DFT results

## Ca2CoN2Ni [Pmmm]
r²SCAN results
net moment: 0.0 μB/atom

## Ba2SnMo2N4 [Pmc21]
r²SCAN results
net moment: 0.0 μB/atom

## CaMoO5Sr [P2_12_12_1]
r²SCAN+rVV10 results
net moment: 0.0 μB/atom

## LiS3Zr2 [P6_3/mmc]
r²SCAN results
remark: the magnetic order is undecided
net moment: 0.1 μB/atom

## Ag2HfO5Si [P2_1/c]
r²SCAN+rVV10 results
net moment: 0.0 μB/atom

## O5RhSr2 [P2_1/c]
r²SCAN results
net moment: 0.0 μB/atom

## BaCr2S5Sn [P-1]
r²SCAN results
remark: the magnetic order is undecided
net moment: 0.7 μB/atom

## S5WZr [Pmn2_1]
r²SCAN+rVV10 results
net moment: 0.0 μB/atom

## Ag2O5RuSc [P1]
r²SCAN results
net moment: 0.0 μB/atom

## Sb2Si2Te [P-6m2]
r²SCAN+rVV10 results
net moment: 0.0 μB/atom

## La3Hf4N3 [P21/c]
r²SCAN results
net moment: 0.0 μB/atom

## Ga2GeSb [I4/mmm]
r²SCAN+rVV10 results
net moment: 0.0 μB/atom